ordered Mg$_{0.5}$Zn$_{0.5}$O in Pmc2$_{1}$, no. 26, Ir incorporated on the Zn sublattice (Ir$_{Zn}$), ordered alloy by r2SCAN with HSE06 band edges (remark: such peaks were too low in GaN) -> emission peak energy for radiative electron capture in charge state +2 1.12 eV
alpha-CaF$_{2}$, defect pair of O incorporated on the F sublattice and O incorporated on the F sublattice (O$_{F}$–O$_{F}$), charge +2, Cs but nearly C2v symmetry, local vibrational mode: the only one, mainly a stretch of O-O by PBEsol at r2SCAN's lattice -> harmonic frequency 1461 cm-1
perovskite BaZrO$_{3}$:Al,Ta (1 Al_Zr + 1 Ta_Zr per 8 f.u.), lowest arrangement found, stress-free, space group Pm-3m by GGA-PBEsol (remark: not checked against measurements; its symmetry isn't settled) -> computed E$_{gap}$ 2.81 eV
the reaction AlH(CH3)2* + CuCl* → AlH(CH3)2Cl* + Cu* on Al/Cu-terminated θ-CuAl2(101) by harmonic transition-state theory on RPBE//rev-vdW-DF2 (remark: a bond is so stretched that an adsorbate may be little more than its pieces; further bonds break past the saddle) -> log10 of the reverse rate constant in s⁻¹ at 300 °C, per site at unit coverages 8.4
SiH2CH3 adsorbed on Si-terminated tetragonal MoSi2(112) precovered with 6.5 CH3 per nm², 1.24 nm² cell by rev-vdW-DF2 (remark: this method missed its lab check on clean surfaces; the surface itself rearranges; the layer has a lower arrangement that the search missed; may include a further rebuilding of the surface) -> E$_{form}$ (ref. CH$_{4}$(g), SiH$_{4}$(g), H$_{2}$(g)) -0.01 eV, adsorption energy difference from the bare surface (positive if weaker) 0.61 eV
the transition state of the gas-phase ligand exchange Al(CH3CH(CH3)O)(CH3)2 + SiCl(CH3)3 → Al(CH3CH(CH3)O)(CH3)Cl + Si(CH3)4, singlet path by ωB97X-D3(BJ) -> length of the breaking Al–C bond 2.02 Å, bond order (Mayer) of the Al–C bond undergoing cleavage 0.79, length of the breaking Si–Cl bond 2.54 Å, bond order (Mayer) of the Si–Cl bond undergoing cleavage 0.45, bond-forming Al···Cl distance 2.25 Å, Mayer bond order (MBO) of the Al–Cl bond being formed 0.70
the reaction SiI2* → SiI* + I* on Co/Si-terminated CoSi2(110) by harmonic transition-state theory on RPBE//rev-vdW-DF2 (remark: an adsorbate has partly split) -> log10 of the forward rate constant in s⁻¹ at 200 °C 10.2, log10 of the forward rate constant in s⁻¹ at 300 °C 10.6, log10 of the forward rate constant in s⁻¹ at 400 °C 10.9
W on Hf's site near the interface of amorphous HfO2 on amorphous SiO2, 0.3 Å into the amorphous HfO2 from interface 2, at a site bonded to 7 O by HISS (remark: one site in one model; shallow levels aren't counted; includes a wider rearrangement of the stack) -> most stable defect charge state with the Fermi energy at the amorphous HfO$_{2}$ valence-band edge 2 e, stable charge state at the CBM of amorphous HfO$_{2}$ -4 e
rhombohedral LaAlO3 in R-3c, Pd migration by the interstitial mechanism, path: the lowest for long-range travel, charge +2 by HSE (remark: rough, as the host's stress is far from linear; depends on the cell's size; not checked against measurements) -> migration volume ΔV$_{m}$ = ∂E$_{m}$/∂P 4.4 Å^3, dE_m/dε for in-plane biaxial strain, (001) plane (ε > 0 in tension) -209 meV/%, (∂E$_{m}$/∂ε)_min over orientations, uniaxial stress along [100], tension positive -214 meV/%, largest (most positive) strain coefficient of the migration energy among orientations, under uniaxial tension along [100] 38 meV/%
near-interfacial O_i defect in an a-HfO$_{2}$/a-Al$_{2}$O$_{3}$ stack, 1.8 Å from interface 1 in a-HfO$_{2}$, coordinated by 2 Al and 1 O in the +2 charge state and by 4 Al in the -2 charge state by HSE (remark: one site in one model; the defect moves or rebonds away from this site; its depth differs with its charge) -> total spin magnetisation in charge state +2 0.00 Bohr magnetons, shortest interatomic distance from the O atom to a bonded neighbor, O, charge state +2 1.485 Å, IAO charge on the oxygen atom (q = +2) -0.43 e
α-Al$_{2}$O$_{3}$, defect pair of Y incorporated on the Al sublattice and an O self-interstitial (Y$_{Al}$–O$_{i}$), charge -1, spin 1/2, about C1 symmetry, nucleus: Al with 6 O at 1.84 to 2.02 Å, 1.84 Å from the atom with the most spin by HSE (remark: this charge is never the stable one; the isotropic part lacks core polarization) -> principal ²⁷Al hyperfine coupling of smallest magnitude -15.5 MHz, intermediate-magnitude principal value of the ²⁷Al hyperfine tensor -18.5 MHz, ²⁷Al principal hyperfine constant A$_{ii}$ (largest in magnitude) -18.7 MHz
free-standing (100) slab of polar orthorhombic (Pca21) Hf$_{0.5}$Zr$_{0.5}$O$_{2}$ with 6 cation layers, polar c axis, layer-by-layer Hf/Zr ordering, 2 adsorbed NH$_{3}$ per face per 26 Å² surface unit cell by r2SCAN+rVV10 (remark: not checked against measurements) -> polar displacement of cations relative to anions at the film center, toward the positive surface 0.005 Å